DFT results

Compound  Symmetry  System  Theory  Remark  Result
AlRh2Mg  Fm-3m, no. 225  -  PW91  -  D(E) averaged from about 0.2 eV below to about 0.2 eV above E_F 0.297 states/eV per atom; average Fermi velocity 7.897 10⁵ m/s
tetragonal WSi2  I4/mmm  -  SCAN  -  D(E) averaged from about 0.2 eV below to about 0.2 eV above E_F 0.064 states/eV per atom
B2 nickel monoaluminide  Pm-3m, no. 221  -1% uniaxial strain parallel to [110]  WC  -  D(E) averaged from about 0.2 eV below to about 0.2 eV above E_F 0.421 states/eV per atom; average Fermi velocity 6.953 10⁵ m/s
rhombohedral antimony  -  -  WC  doubtful  D(E) averaged from about 0.2 eV below to about 0.2 eV above E_F 0.076 states/eV per atom